Computed values

Within DFT-PBE, V6Ru16AsP6 [Fm-3m] is found to have an average volume per atom of 14 Å^3/atom.